crystal  case  method  remark  result
(111) surface of silicon with one F atop every top-layer Si atom  etch step (*Si)3SiF + F2(g) → (*Si)2SiF2 + *SiF (F2 breaking the Si-Si back bond), periodic surface cell, 1.15 nm² in area  ωB97M-V//r2SCAN+rVV10  not checked against measurements  energy change from the separated reactants to the product -6.97 eV
6-atom Cu cluster on bare hexagonal La2O3(0001)  unreacted adsorbed state  r2SCAN+rVV10  this method missed its lab check  energy of the heaped or upright form less the flat-lying form 0.14 eV
the reaction Al(N(CH3)2)(hfac)* → Al(hfac)* + N(CH3)2* on Al-terminated θ-CuAl2(001)  hfac: hexafluoroacetylacetonate  harmonic transition-state theory on r2SCAN+rVV10//rev-vdW-DF2  the same calculation in rev-vdW-DF2 missed its lab check on barriers; the barrier may be far too high, as the path may not begin at the reactant's lowest pose  log10 of the forward rate coefficient in s⁻¹ at 200 °C 0.1; log10 of the forward rate coefficient in s⁻¹ at 300 °C 2.5; log10 of the forward rate coefficient in s⁻¹ at 400 °C 4.1; log10 of the reverse rate constant in s⁻¹ at 300 °C, per site at unit coverages 8.3
amorphous InGaZnO4 cooled from the melt at 3 K/ps  In atom (neighbours O at 2.09, 2.11, 2.13, 2.18 and 2.23 Å; nearest metal Zn at 2.97 Å; 2.16 Å from the defect) at an O vacancy holding one H (charge 0; as H on metal; the missing O was bonded to 3 In; nearest metals In at 2.1 Å, In at 2.1 Å, In at 2.2 Å, Zn at 2.9 Å and Ga at 3.5 Å)  LAK on r2SCAN geometries  a learned potential made the glass; it may ionize in a larger cell; this form is never the stable one in HSE06  l = 0 component of the spin population in the atom's PAW augmentation sphere 0.030 electrons; on-site p spin magnetisation within the PAW radius 0.029 electrons; l = 2 spin population in the atom's PAW augmentation sphere 0.008 electrons
isolated neutral Si–Sc atom pair  state: lowest found, ratio: interaction energy / unscreened nuclear repulsion energy  scalar-relativistic r2SCAN  not checked against measurements  screening function at r = 1.6 Å 0.00150; screening function at r = 1.8 Å 9.68e-05; screening function at r = 2 Å -0.000672; screening function at r = 2.2 Å -0.00107
HF-induced Si–H bond breaking in the SiGe model cluster Si(GeH3)(OH)2–H in water  3 extra explicit H2O, [etchant] = 1 M, associative pathway  PBE0-D3(BJ)/SMD//B3LYP-D4  this method missed its lab check; the change with temperature is unreliable  lg(k/s⁻¹) per bond from Eyring theory at 80 °C and c(etchant) = 1 mol/L 2.3
polar orthorhombic ZrO2 with Ge substituting for 6.25% of the cations  (001) layer under equibiaxial strain of -1%, one Zr30Ge2O64 special quasi-random cell, domain-wall-free switching through Pbcm with oxygen displaced across the cation layers  r2SCAN  not checked against measurements  activation barrier for ferroelectric switching 153.5 meV per formula unit; energy of the polarization-reversed state with respect to the starting state, for a fixed dopant arrangement 0.3 meV per formula unit; spontaneous polarization P_s (half the switched charge along c) 77.3 μC/cm²
Cl adlayer on the Ru(0001) surface  slab area 1.02 × 10⁻¹⁴ cm² per cell  rev-vdW-DF2  a forced packing, past saturation  work function at a coverage of 12.8 per nm² 5.70 eV; mean net charge per adsorbate from Bader analysis, coverage 12.8 per nm² -0.32 e